compound & symmetry & system & method & substitution energy E$_{sub}$ [eV] \\
\hline
CaCu3O4 & Cmmm & Sb substituting for Ca, 1 in 4 & r²SCAN & 5.3 \\